## tetragonal Nb₃In (space group No. 123)
r2SCAN+rVV10 results
computed bandgap: 0.0 eV
measured: Nb3In (Pm-3n): band gap 0 eV (a metal, no gap)

## monoclinic BiSbTe₃ (space group No. 10)
HSE06+D3(BJ) results
computed bandgap: 0.6 eV

## monoclinic SrCaPb₂TeSe₃ (space group No. 6)
HSEsol results
computed bandgap: 1.9 eV

## BeCu2BrCl3 (space group Cm), -2.4% biaxial strain in the (010) plane, other dimensions held
HSE06 results
computed bandgap: 3.9 eV